First-principles data

[r2SCAN+rVV10] clean AlN(10-10) surface, reaction N2H4(g) → N2H3* + H* (dissociative adsorption; N2H3 goes to the Al atom and H to the N atom) at two top atoms that face each other across a trough (bare Al and bare N), 1.23 nm² cell (remark: charges from the smooth valence density): Bader charge summed over the atoms from the gas phase, transition state = -0.17 e, net Bader charge on the gas-derived atoms with the products adsorbed = -0.35 e
[r2SCAN + transition-state theory with a kT/h prefactor] V_O near the orthorhombic Hf0.5Zr0.5O2(100)/amorphous Al2O3 interface, 0.8 Å into the orthorhombic Hf0.5Zr0.5O2 from interface 1, total charge 0, reaction: the O vacancy + H2 → 2 H on its cations (remark: one path at one site in one model; the bonds that change differ from those named; a carrier stays in the bands, so the reacting atoms have another charge; not checked against measurements): log10 of the reverse-reaction rate per second with zero-point vibrational energy correction, 125 °C = 7.5, log10 of the reverse-reaction rate per second with zero-point vibrational energy correction, 400 °C = 10.0
[binary-encounter-Bethe (BEB) theory on G0W0 levels//ωB97X-D3(BJ)] gaseous Mg(OH)(OiPr), name: hydroxo(isopropoxo)magnesium (remark: not checked against measurements): peak position of the electron-impact ionization cross section = 76 eV
[r2SCAN+rVV10] hydroxylated α-cristobalite SiO2(101) with 4.9 single silanols per nm², reaction O-Sb(OEt)2* + H2S → O-Sb(OEt)(SH)* + EtOH (co-reactant's ligand exchange; following O-H* + Sb(OEt)3 → O-Sb(OEt)2* + EtOH; the grafted Sb is bonded to one O of the surface), 1.63 nm² cell (remark: not checked against measurements): reactant adsorption energy (negative if bound) = -0.44 eV, energy of the separated products relative to the separated reactants = 0.03 eV, reaction energy ΔE, separated reactants → adsorbed products (before desorption) = -0.10 eV, ΔE_des of the gaseous product = 0.13 eV
[r2SCAN+rVV10] SrTiO3 glass, reaction Ti-O + NH3 → Ti-NH2 + H-O of one molecule with one Ti-O bond, at one 1.78 Å bond picked as typical, with the attacked Ti bonded to 4 O, and the leaving O to 1 Ti and 3 Sr at angles of 99°, 108° and 133° to the bond (remark: barely checked against measurements; a learned potential made the glass; other bonds change too; probably about 0.2 eV too low, to judge by coupled cluster on molecules; the search is unsure in glasses with a metal; includes the molecule's move from another atom, where it may react more easily; the attacked bond doesn't fully break): activation energy relative to the molecule's lowest-energy state next to the bond = 1.56 eV
[r2SCAN+rVV10//rev-vdW-DF2] decomposition of adsorbed Rh(CH3)(CO)2 to adsorbed Rh(CO)2 and adsorbed CH3 on the Rh(100) surface (remark: this method puts whole depositions too far uphill): ΔE of reaction with adsorbates at infinite separation = -0.20 eV
[r2SCAN+rVV10//rev-vdW-DF2] reaction SiH3CH3* → SiH2CH3* + H* on Si-terminated MnP-type RhSi(011) (axes b < a < c) precovered with 4.4 PF3 per nm², 1.58 nm² cell (remark: the same calculation in rev-vdW-DF2 missed its lab check on clean surfaces' barriers; any barrier to entering the layer is left out; the top lies below the separated reactants or products): Ea,app (from the gas-phase reactant) = -0.38 eV
[ωB97X-D3(BJ)] the gas-phase protolysis SiCl4 + PH3 → PH2SiCl3 + HCl: Si-P distance (new bond, first product) = 2.21 Å, first-product Mayer bond order for the newly created Si–P bond = 1.11, Hirshfeld partial charge on the Si atom of the first product = 0.29 e, r(H–Cl) for the bond formed in the second product = 1.28 Å, Mayer bond order between the newly bonded H and Cl atoms in the second product = 0.99
[rev-vdW-DF2] N(CH3)2/Si-terminated Mo3Si(110) with an N precoverage of 14.8 nm⁻², 1.35 nm² cell (remark: the surface itself rearranges; the layer rearranges into a lower form than its reference; the layer has a lower arrangement that the search missed; may include a further rebuilding of the surface): minimum adsorbate–surface N–Si distance = 1.69 Å, intramolecular C–H bond length of the adsorbed species = 1.10 Å, intramolecular C–N bond length of the adsorbed species = 1.46 Å
[rev-vdW-DF2] AlH2(CH3)* → AlH(CH3)* + H* on D0₂₃-ZrAl3(110), Al-terminated (remark: this method puts whole depositions too far uphill): ΔE of reaction with adsorbates at infinite separation = 0.17 eV
[LAK on r2SCAN geometries] Ga2O3 in the amorphous phase, Ga atom (neighbours O at 1.86, 1.87, 1.90, 1.91 and 2.22 Å; nearest metal Ga at 2.86 Å; 3.27 Å from the defect) at an O vacancy (charge +2; the missing O was bonded to 3 Ga; nearest metals Ga at 1.8 Å, Ga at 2.1 Å, Ga at 2.4 Å, Ga at 2.8 Å and Ga at 3.3 Å) (remark: such values missed their lab check; a learned potential made the glass; the structure isn't a minimum in HSE06; includes a lasting rearrangement of the glass): ⁷¹Ga C_Q = 15.4 MHz, ηQ = 0.22
[harmonic transition-state theory on RPBE//rev-vdW-DF2] reaction Mo(C6H6)(CO)3* + O* → Mo(CO)3* + cyclo[CH(O)CHCHCHCHCH]* on Mo(110) precovered with 9.1 O per nm², 1.75 nm² cell (remark: the path's real top is probably higher; only an estimate, as no saddle converged; may be too fast, as any rise to the separated fragments isn't counted): lg(kf/s⁻¹) at 200 °C, site-normalised, unit coverages = -33.2, lg(kf/s⁻¹) at 300 °C, site-normalised, unit coverages = -25.1, lg(kf/s⁻¹) at 400 °C, site-normalised, unit coverages = -19.4
[RPBE//rev-vdW-DF2] reaction Cu(dmap)2* → Cu(dmap)* + dmap* on Al/Cu-terminated θ-CuAl2(101), dmap: 1-dimethylamino-2-propoxide (remark: this method puts whole depositions too far uphill; a bond is so stretched that an adsorbate may be little more than its pieces): ΔE of reaction with adsorbates at infinite separation = -1.08 eV
[ωB97X-D3(BJ)] gaseous InCl2(hmds)⁺, doublet, cation of: (bis(trimethylsilyl)amido)dichloroindium: net atomic charge of indium in the Hirshfeld scheme = 0.68 e, partial charge per Cl atom (Hirshfeld) = -0.17 e, Hirshfeld group charge of the hmds ligand = 0.65 e, Hirshfeld spin population on the In atom = 0.02, Hirshfeld ρs per Cl atom = 0.00, Hirshfeld spin population on the bis(trimethylsilyl)amido ligand = 0.97
[r2SCAN+rVV10] rock salt GaN with Mg on 8.33% of the cation sites and Ge on 8.33% of the cation sites, stress-free, one quasi-random Ga40Mg4Ge4N48 cell: ECN(Ga) = 5.9, mean Ga bond length = 2.104 Å, ECN(Ge) = 6.0, mean Ge bond length = 2.035 Å, ECN(Mg) = 6.0, mean Mg bond length = 2.181 Å
[r2SCAN on HSE06 geometries] α-Al2O3 (R-3c), C on Al's site next to La on Al's site, charge +2, spin 1/2, about C1 symmetry, nucleus: Al with 6 O at 1.80 to 1.98 Å, 1.85 Å from the atom with the most spin: ²⁷Al quadrupolar coupling constant = -6.77 MHz, net unpaired spin inside the atomic Voronoi polyhedron = -0.005 electrons